First-principles data

1. Ru3Ag2NiAl2 (P4/mmm): PET-OMat-S (machine-learned potential) lowest optical phonon frequency at Γ (imaginary shown as negative) 66.50 cm^-1